Task: estimate the SCAN result for monoclinic Ni₃PtSiGe₃ [Pm, #6] (-2% biaxial strain in the (001) plane).
Answer: N(E) within ~0.2 eV of E_F 0.317 states/eV per atom